crystal; symmetry; system; theory; remark; result; experiment
powellite (calcium molybdate); -; (001) biaxial strain, ε = -1.5%; DFT-r2SCAN; -; "strain energy per atom 3.449 meV atom⁻¹; half-trace of the in-plane stress tensor (compression negative) -2.929 GPa"; -
monoclinic KMn₂Se₂O₁₀; C2/m, no. 12; -; PBE+U; -; volume per atom 15 Å3/atom; -
orthorhombic Zr₄TaNbMo₂N₈; Fmm2, no. 42; -; DFT-PBEsol; -; D(E) averaged from about 0.4 eV below to about 0.4 eV above EF 0.335 states/eV per atom; -
monoclinic Pt₂Ni₂GeSi₃; Pm, no. 6; +1.5% uniaxial strain parallel to [010]; PET-OMat-S (machine-learned potential); -; "strain energy per atom 0.645 meV atom⁻¹; longitudinal stress in uniaxial tension (+) or compression (−) 1.118 GPa"; -
2H-CuGaO2; P63/mmc; -1% biaxial strain in the (0001) plane; DFT-PBE; -; "cell length a 2.991 Å; lattice parameter c 11.62 Å; volumetric mass density 6.097 g/cc; avg. NN distance rNN 1.908 Å; shortest Cu–neighbor distance in the first coordination shell 1.874 Å; longest center-to-vertex distance in the Cu coordination polyhedron 1.874 Å"; unstrained CuGaO2 (R-3m): density 6.034 g/cm³ (X-ray)
trigonal VReS₃Se; P3m1, no. 156; -; DFT (LDA); -; total magnetic moment per atom 0.0 μ_B/atom; -
orthorhombic HfO₂ (hafnium oxide); Pca2₁, no. 29; -; DFT-PBE; -; "cell length a 5.294 Å; lattice parameter b 5.069 Å; lattice parameter c 5.101 Å; volumetric mass density 10.21 g/cc; avg. NN distance rNN 2.074 Å"; HfO2 (phase not stated): density 10.2 g/cm³
cubic cadmium fluoride; -; -; DFT-r2SCAN; -; hole effective mass (harmonic mean over directions) 2.710 m_0; -
hexagonal CoAg; P6̄m2, no. 187; (112̄0) biaxial strain, ε = -2%; MACE-MPA-0 (machine-learned potential); -; "strain energy per atom 6.768 meV atom⁻¹; half-trace of the in-plane stress tensor (compression negative) -3.600 GPa"; -
monoclinic PbGe₅; C2/m, no. 12; +3% uniaxial strain parallel to [100]; DFT-PBE; -; "D(E) averaged from about 0.4 eV below to about 0.4 eV above EF 0.231 states/eV per atom; longitudinal stress in uniaxial tension (+) or compression (−) 2.031 GPa"; -
trigonal SiGe; P3m1, no. 156; (0001) biaxial strain, ε = -0.8%; DFT-PBE; -; "strain energy per atom 1.709 meV atom⁻¹; half-trace of the in-plane stress tensor (compression negative) -1.554 GPa"; -
Ti6CN5; C2/m; +1% biaxial strain in the (100) plane; MACE-MPA-0 (machine-learned potential); -; "strain energy per atom 3.248 meV atom⁻¹; half-trace of the in-plane stress tensor (compression negative) 5.365 GPa"; -
cubic BaHfS₃ (barium hafnium sulfide); Pm3̄m, no. 221; -; optB88-vdW; doubtful: it includes the strain energy of another functional's geometry; energy difference ΔE with respect to the P4mm phase -0.11 meV atom⁻¹; -
Na3As; P63/mmc; -; DFT-PBEsol; -; "arithmetic mean of the Voigt and Reuss shear moduli 13.97 GPa; E_Hill 35.01 GPa; elastic stiffness c11 46.57 GPa; elastic stiffness c12 19.32 GPa; elastic stiffness c13 5.93 GPa; elastic stiffness c33 56.95 GPa"; -
hexagonal WZrSe₄; P6̄m2, no. 187; constrained to the WMoSe₄ lattice; PBE+D3(BJ); -; D(E) averaged from about 0.2 eV below to about 0.2 eV above EF 0.363 states/eV per atom; -
trigonal CuSbPBr; P3m1, no. 156; -; MACE-MPA-0+D3(BJ) (machine-learned potential); -; "arithmetic mean of the Voigt and Reuss shear moduli 15.34 GPa; E_Hill 41.68 GPa; elastic stiffness c11 73.98 GPa; elastic stiffness c12 33.03 GPa; elastic stiffness c13 31.48 GPa; elastic stiffness c33 105.9 GPa"; -
orthorhombic HfWTi₂O₈; C222, no. 21; (001) biaxial strain, ε = +3%; DFT-PBEsol; -; volume per atom 13 Å3/atom; -
omega-hafnium; -; -; PBE+SOC; doubtful: it includes the strain energy of another functional's geometry; E − E_hcp 48.95 meV atom⁻¹; -
cubic RuRhGa₂; Fm3̄m, no. 225; constrained to the RuCoGa₂ lattice; WC; -; calculated bandgap 0.0 eV; -
orthorhombic TaW₂MoSe₈; Pmm2, no. 25; (010) biaxial strain, ε = +2%; GFN1-xTB (tight binding); -; "D(E) averaged from about 0.4 eV below to about 0.4 eV above EF 0.287 states/eV per atom; strain energy per atom 8.422 meV atom⁻¹; half-trace of the in-plane stress tensor (compression negative) 3.450 GPa"; -
LiGeTaO5; C2/c; +2.4% uniaxial strain along [010]; DFT-PBE; -; calculated bandgap 3.8 eV; -
cubic CoPb₂TeO₆; Fm3̄m, no. 225; -; DFT-PBE; not the ground state; total magnetic moment per atom 0.3 μ_B/atom; -
GeS (germanium monosulfide); -; freestanding sheet; DFT-PBE; doubtful: it relaxed to a cell whose proportions differ from the given one's by over 8%; conduction band minimum below the vacuum level 3.3 eV; -
monoclinic Sc₂Ga₂AlN₅; C2/m, no. 12; -; MACE-MPA-0+D3(BJ) (machine-learned potential); -; "arithmetic mean of the Voigt and Reuss shear moduli 103.2 GPa; E_Hill 267.0 GPa; Hill-averaged Poisson ratio 0.294; polycrystalline P-wave velocity 8.092 km/s; polycrystalline transverse sound velocity 4.372 km/s; Debye temperature (elastic) 673.4 K"; -